Q: What does PBEsol+U give for Eu$_2$MgSi$_2$O$_7$ (P-42$_1$m) (remark: signs depend on the cell's orientation)?
A: The piezoelectric charge constant (d$_{14}$) is 1.4 pC/N and the piezoelectric charge constant (d$_{36}$) is -2.9 pC/N.

Q: What does r2SCAN+rVV10 and r2SCAN give for ordered Mg$_{0.5}$Cd$_{0.5}$Te (I-42d) (remark: signs depend on the cell's orientation)?
A: The piezoelectric charge constant (d$_{14}$) is 6.6 pC/N and the piezoelectric charge constant (d$_{36}$) is 6.1 pC/N.

Task: estimate the r2SCAN+rVV10 and r2SCAN result for Cu$_2$WTe$_4$ (I-42m) (remark: signs depend on the cell's orientation).
Answer: piezoelectric charge constant (d$_{14}$) -6.0 pC/N and piezoelectric charge constant (d$_{36}$) 1.4 pC/N

Q: What does r2SCAN+rVV10 and r2SCAN give for Be(H$_2$PO$_2$)$_2$ (P4$_1$2$_1$2) (remark: signs depend on the cell's orientation)?
A: The piezoelectric charge constant (d$_{14}$) is 1.8 pC/N.

Task: estimate the r2SCAN meta-GGA result for Ga$_4$GeS$_7$ (Pc) (remark: signs depend on the cell's orientation).
Answer: piezoelectric charge constant (d$_{31}$) 1.5 pC/N, piezoelectric charge constant (d$_{32}$) 1.0 pC/N, piezoelectric charge constant (d$_{33}$) 1.8 pC/N and piezoelectric charge constant (d$_{35}$) 5.5 pC/N

Q: What does r2SCAN meta-GGA give for LiZnPS$_4$ (I-4) (remark: signs depend on the cell's orientation)?
A: The piezoelectric charge constant (d$_{14}$) is -0.7 pC/N, the piezoelectric charge constant (d$_{15}$) is -1.1 pC/N, the piezoelectric charge constant (d$_{31}$) is -1.7 pC/N and the piezoelectric charge constant (d$_{36}$) is -14.4 pC/N.

Q: What does r2SCAN meta-GGA give for CsCdPO$_4$ (P2$_1$) (remark: signs depend on the cell's orientation)?
A: The piezoelectric charge constant (d$_{14}$) is -0.1 pC/N, the piezoelectric charge constant (d$_{16}$) is 8.2 pC/N, the piezoelectric charge constant (d$_{21}$) is 9.2 pC/N, the piezoelectric charge constant (d$_{22}$) is -6.9 pC/N, the piezoelectric charge constant (d$_{23}$) is -0.1 pC/N and the piezoelectric charge constant (d$_{25}$) is 4.2 pC/N.

Q: What does r2SCAN+rVV10 and r2SCAN give for BaCu$_2$SnSeS$_3$ (P1) (remark: signs depend on the cell's orientation)?
A: The piezoelectric charge constant (d$_{31}$) is -1.4 pC/N, the piezoelectric charge constant (d$_{32}$) is -2.3 pC/N, the piezoelectric charge constant (d$_{33}$) is 4.7 pC/N, the piezoelectric charge constant (d$_{34}$) is -1.9 pC/N, the piezoelectric charge constant (d$_{35}$) is -6.4 pC/N and the piezoelectric charge constant (d$_{36}$) is 8.8 pC/N.

Q: What does r2SCAN+rVV10 and r2SCAN give for Ag3TaTe2Se2 (Cmm2) (remark: signs depend on the cell's orientation)?
A: The piezoelectric charge constant (d$_{15}$) is -14.2 pC/N, the piezoelectric charge constant (d$_{24}$) is 12.2 pC/N, the piezoelectric charge constant (d$_{31}$) is -2.8 pC/N, the piezoelectric charge constant (d$_{32}$) is 3.4 pC/N and the piezoelectric charge constant (d$_{33}$) is 0.6 pC/N.

Task: estimate the r2SCAN+rVV10 and r2SCAN result for TlNb$_2$PS$_{10}$ (Pc) (remark: signs depend on the cell's orientation).
Answer: piezoelectric charge constant (d$_{11}$) 8.9 pC/N, piezoelectric charge constant (d$_{12}$) -4.1 pC/N, piezoelectric charge constant (d$_{13}$) 0.0 pC/N, piezoelectric charge constant (d$_{15}$) 0.8 pC/N, piezoelectric charge constant (d$_{24}$) 3.5 pC/N and piezoelectric charge constant (d$_{26}$) -14.2 pC/N

Task: estimate the r2SCAN meta-GGA result for CaLa4Si3O13 (P63) (remark: signs depend on the cell's orientation).
Answer: piezoelectric charge constant (d$_{14}$) -11.7 pC/N, piezoelectric charge constant (d$_{15}$) -2.0 pC/N, piezoelectric charge constant (d$_{31}$) -0.8 pC/N and piezoelectric charge constant (d$_{33}$) -0.9 pC/N

Q: What does r2SCAN meta-GGA give for Zr$_2$TiPt$_4$Sb$_4$ (I-42m) (remark: signs depend on the cell's orientation)?
A: The piezoelectric charge constant (d$_{14}$) is -1.5 pC/N and the piezoelectric charge constant (d$_{36}$) is -0.7 pC/N.

Q: What does r2SCAN meta-GGA give for RbVO$_2$(SO$_4$)·3H$_2$O (P2$_1$) (remark: signs depend on the cell's orientation)?
A: The piezoelectric charge constant (d$_{34}$) is -5.0 pC/N and the piezoelectric charge constant (d$_{36}$) is 7.3 pC/N.

Q: What does r2SCAN meta-GGA give for quartz-type AlAsO$_4$ (remark: signs depend on the cell's orientation)?
A: The piezoelectric charge constant (d$_{11}$) is 4.6 pC/N and the piezoelectric charge constant (d$_{14}$) is 1.3 pC/N.

Task: estimate the r2SCAN+U and PBEsol+U result for V$_4$SiSe$_4$S$_4$ (F-43m) (remark: signs depend on the cell's orientation).
Answer: piezoelectric charge constant (d$_{34}$) -1.7 pC/N and piezoelectric charge constant (d$_{36}$) 2.7 pC/N

Task: estimate the r2SCAN+rVV10 and r2SCAN result for MgHg2Se3 (Imm2) (remark: signs depend on the cell's orientation).
Answer: piezoelectric charge constant (d$_{15}$) -15.4 pC/N, piezoelectric charge constant (d$_{24}$) 15.4 pC/N, piezoelectric charge constant (d$_{31}$) -10.8 pC/N, piezoelectric charge constant (d$_{32}$) 5.6 pC/N and piezoelectric charge constant (d$_{33}$) 5.4 pC/N